{"formula": "Sr2Rh4InAs3", "sg": "C222", "case": "Ru substituting for Rh (site 2 of 3), 1 in 12", "xc": "HSE06 hybrid DFT", "substitution energy [eV]": 0.28}